SiH2(NEt2)2 adsorbed on hydroxylated rutile SnO2(110), with 4.7 terminal OH and 4.7 bridging OH per nm², coverage 0.58 per nm², intact | HSE06-D3//r2SCAN+rVV10 (remark: not checked against measurements; the gap nearly closes, so it's sensitive to the cell and method; depends on the slab's thickness; at best metastable, as a reacted form is lower in r2SCAN+rVV10) | adsorption energy (negative if bound): -0.92 eV
amorphous In-Ga-O with In:Ga = 2:1, Ga atom (bonded to 5 O; 2.51 Å from the defect) at interstitial H (charge +1; as a hydroxyl; nearest metals Ga at 2.5 Å, Ga at 2.6 Å, Ga at 2.6 Å, In at 2.8 Å and In at 2.9 Å) | r²SCAN (remark: not checked against measurements; a learned potential made the glass; without the cell's charged background, about 0.2 eV higher per unit of positive charge; with the core hole its sign may differ) | initial-state Ga 1s binding-energy shift (relative to its element's mean in the defect-free film): 0.31 eV | initial-state Ga 1s binding-energy shift (relative to the same atom without the defect): 0.26 eV
amorphous In-Ga-Zn oxide (In:Ga:Zn = 1:1:2), In atom (bonded to 6 O; 2.24 Å from the defect) at an O vacancy (charge +2; the missing O was bonded to 3 In and 1 Zn; nearest metals In at 2.1 Å, In at 2.2 Å, Zn at 2.4 Å, In at 2.8 Å and Zn at 3.5 Å) | LAK on r2SCAN geometries (remark: such values missed their lab check, which had only other elements; a learned potential made the glass; includes a lasting rearrangement of the glass) | quadrupole coupling C_Q of ¹¹⁵In: 257 MHz
gaseous SbCl2(NEt2) | PBE0-D3(BJ) | dipole moment: 3.70 D | HOMO energy: -6.85 eV | theoretical HOMO-LUMO gap: 5.45 eV | zero-point energy: 370.5 kJ/mol | standard entropy at 298 K: 467 J/(mol K) | harmonic wavenumber of the strongest infrared band: 334 cm-1
layered hexagonal AlN doped with 8.33 cat% In, held flat, clamped to the wurtzite phase's (0001) plane at 0% biaxial strain, one quasi-random Al44In4N48 cell | HSE06 on r2SCAN+rVV10 geometries (remark: not checked against measurements) | highest filled level relative to the wurtzite film's (aligned at the anions): 1.27 eV | lowest empty level relative to the wurtzite film's (aligned at the anions): 0.72 eV
monoclinic (P21/c) HfO2 with N on 3.12% of the anion sites and compensating vacancies on 1.56% of the O sites, stress-free, Hf32O61N2 cell | r2SCAN+rVV10 | mean static permittivity (at fixed strain): 17.3 | lowest principal static permittivity (at fixed strain): 14.6 | middle principal static permittivity (at fixed strain): 18.1 | highest principal static permittivity (at fixed strain): 19.1
2H-WS2 (No. 194), iodine substituting for sulfur | G0W0 from r2SCAN + r2SCAN+rVV10 relaxation energies (remark: not converged with the cell's size; not checked against measurements) | transition level above valence band (+1/0): 1.18 eV
gaseous SiMe2(OEt), name: ethoxodimethylsilicon | B2GP-PLYP-D3(BJ)//ωB97X-D3(BJ) (remark: not checked against measurements) | vertical ionization energy: 7.10 eV | adiabatic ionization energy: 5.83 eV | vertical electron affinity: 0.25 eV | adiabatic electron affinity: 0.87 eV | anion vertical detachment energy: 1.52 eV
the aqueous equilibrium C3H7NO3 ⇌ C3H6NO3⁻ + H⁺, ligand, in any protonation state: L-serinate | r2SCAN-D4/SMD//B3LYP-D4 with no outer waters and a literature proton hydration energy (remark: the same calculation in ωB97M-V/SMD missed its lab check; the method's mean absolute error on like measurements is 3.4 log units) | pKa at 25 °C: 11.3
bare Mo(110), C atom (in C8H13Pt; bonded to 3 H and Pt, and to 2 Mo of the surface) of the adsorbed product of the step Pt(MeCp)Me3 → Pt(MeCp)Me2* + Me*, coverage 0.89 per nm² | r2SCAN ΔSCF on r2SCAN+rVV10 geometries (remark: not checked against measurements; the product may have lower forms) | core-level C 1s binding-energy shift (relative to C bonded to 3 H and Pt in gaseous Pt(MeCp)Me3, after adding the adsorbate-free surface's work function): -0.79 eV | initial-state part of the C 1s shift (relative to C bonded to 3 H and Pt in gaseous Pt(MeCp)Me3, after adding the adsorbate-free surface's work function): 1.79 eV | final-state (screening) part of the C 1s shift (relative to C bonded to 3 H and Pt in gaseous Pt(MeCp)Me3, after adding the adsorbate-free surface's work function): -2.58 eV
amorphous In-Zn-O with In:Zn = 1:1, Zn atom (neighbours O at 1.92, 1.95 and 2.06 Å; H at 1.73 Å; nearest metal Zn at 2.83 Å; 1.73 Å from the defect) at an O vacancy holding one H (charge +1; as H on metal; the missing O was bonded to 3 In and 1 Zn; nearest metals Zn at 2.0 Å, In at 2.2 Å, In at 2.2 Å, In at 2.7 Å and Zn at 3.3 Å) | HSE06 ΔSCF on r2SCAN geometries (remark: not checked against measurements; a learned potential made the glass; without the cell's charged background, about 0.2 eV higher per unit of positive charge) | core-level Zn 2p binding-energy shift (relative to its element's mean in the defect-free film): 0.32 eV
F⁻-promoted Si–O bond hydrolysis of the SiO2 cluster model Si(OSiH3)2F-OSiH3 in water, 3 further explicit waters, etchant at 1 mol/L, associative path | B3LYP-D4/C-PCM (remark: this method missed its lab check) | Gibbs energy rise at 25 °C (between the two points that set ωB97M-V's barrier): 55.4 kJ/mol
Al2O3 (No. 167), corundum-type structure, in hydrostatic tension | PBEsol (remark: past the first instability in r2SCAN) | hydrostatic tensile stress (at 10% mean linear strain): 38.6 GPa | hydrostatic tensile stress (at 11% mean linear strain): 39.4 GPa | hydrostatic tensile stress (at 12% mean linear strain): 39.7 GPa | hydrostatic tensile stress (at 13% mean linear strain): 39.3 GPa | hydrostatic tensile stress (at 14% mean linear strain): 37.6 GPa
gas-phase protolysis Co(tmeda)Cl2 + HI → Co(tmeda)ClI + HCl, tmeda: tetramethylethylenediamine | PBE0-D3(BJ)//ωB97X-D3(BJ) (remark: the same calculation in ωB97M-V missed its lab check on activation energies) | activation enthalpy at 298 K (from separated reactants, quartet path): -10.7 kJ/mol
Ga2O3 in the amorphous phase, O atom (bonded to 3 Ga; 2.36 Å from the defect) at an O vacancy holding two H (charge 0; as two H on metals; the missing O was bonded to 3 Ga; nearest metals Ga at 1.8 Å, Ga at 1.8 Å, Ga at 2.5 Å, Ga at 3.1 Å and Ga at 3.5 Å) | r²SCAN (remark: such values missed their lab check; a learned potential made the glass) | quadrupole coupling C_Q of ¹⁷O: 6.58 MHz | field-gradient asymmetry η: 0.46
Sn_Se defect in a free-standing 1T-SnSe2 monolayer | r2SCAN+rVV10 + spin-orbit coupling (remark: such values missed their lab check) | transition level above valence band (+1/0): 0.54 eV | transition level below conduction band (+1/0): 0.54 eV | transition level relative to the vacuum level (+1/0): -5.76 eV
amorphous In-Zn-O with In:Zn = 1:5, O atom (bonded to 1 In and 3 Zn; 2.76 Å from the defect) at an O vacancy (charge +2; the missing O was bonded to 4 Zn; nearest metals Zn at 2.0 Å, Zn at 2.4 Å, Zn at 2.4 Å, Zn at 2.5 Å and Zn at 3.2 Å) | r²SCAN (remark: such values missed their lab check; a learned potential made the glass; includes a lasting rearrangement of the glass) | quadrupole coupling C_Q of ¹⁷O: -1.03 MHz | field-gradient asymmetry η: 0.62
Al0.67Sc0.33N in the NaCl (B1) structure containing 16.7% lutetium on the metal sites, stress-free, one quasi-random Al24Sc16Lu8N48 cell | r²SCAN (remark: not checked against measurements) | lattice constant a: 4.352 Å
a-InGaZnO4 (6.9 OH/nm²), Zr atom (in Cl2HOZr; bonded to O and 2 Cl, and to 2 O of the surface) of the adsorbed product of the step O-ZrCl3* + H2O → O-ZrCl2(OH)* + HCl (earlier: ZrCl4 binds at O-H and loses Cl as HCl), coverage 0.86 per nm² | r2SCAN ΔSCF on r2SCAN+rVV10 geometries (remark: its lab check passed, but had no case like this; one small patch, and a learned potential made the glass; the surface is metastable, as it has a lower form; its calibration, in a metal, may not carry over; the product may have lower forms; less sure for a transition metal in a compound) | core-level Zr 3d5/2 binding energy (from the vacuum level of the adsorbate-free surface, calibrated to one measured line): 186.29 eV
hydroxyl-covered monoclinic HfO2(-111) with OH densities of 2.3 nm⁻² (terminal) and 2.3 nm⁻² (bridging), C atom (in C2H3O2; bonded to 2 O and C) of reacted acetic acid (split into C2H3O2 (on Hf) and H (on O)), coverage 0.76 per nm² | r2SCAN ΔSCF on r2SCAN+rVV10 geometries (remark: not checked against measurements; other products may be lower; less sure, as electrons probably drifted into a level that the hole pulls down) | core-level C 1s binding-energy shift (relative to C bonded to 2 O and C in gaseous AcOH): -1.31 eV | final-state (screening) part of the C 1s shift (relative to C bonded to 2 O and C in gaseous AcOH): -1.97 eV
Ge(100)-2×1 saturated with one OH and one H per dimer (OH groups aligned on one side of the row), band of the C-H stretch of CH2 bonded to C and N (mixed with the symmetric C-H stretch of CH3 bonded to N; the lower in wavenumber of 2 such; one mode per cell) at the reacting site after the step O-H* + Hf(NEtMe)4 → O-Hf(NEtMe)3* + HNEtMe, 1.3 nm² cell | rev-vdW-DF2 (remark: the product may have lower forms) | harmonic wavenumber: 2858 cm-1
the second transition state in the aqueous cleavage of the Ge-Ge bond of GeF3-GeH3 (a cluster model of germanium) by OH⁻, 3 further explicit waters, etchant at 1 mol/L, associative path; at this point: Ge-O forms, Ge-Ge breaks and H transfer | B3LYP-D4/C-PCM | Ge-Ge distance (bond to the leaving group): 3.546 Å | magnitude of the imaginary frequency: 96 cm-1 | Ge-O distance (forming bond): 1.914 Å | angle between the forming bond and the bond to the leaving group: 64 degrees
gaseous Zn(allyl)2, name: bis(allyl)zinc | ωB97M-V//ωB97X-D3(BJ) (remark: not checked against measurements) | vertical ionization energy: 8.12 eV | adiabatic ionization energy: 7.67 eV | adiabatic electron affinity (the anion is rearranged): 0.02 eV | anion vertical detachment energy (the anion is rearranged): 0.77 eV
near-interface Si dangling bond with three O back-bonds at SiO2/Si-strained Si0.75Ge0.25(001), 3.6 Å into the amorphous SiO2 from interface 2, total charge 0, reaction: Si-H + HCl → Si-Cl + H2 | HISS (remark: one path at one site in one model; not checked against measurements) | forward barrier: 1.85 eV | reverse barrier: 2.25 eV | reaction energy (final less initial state): -0.40 eV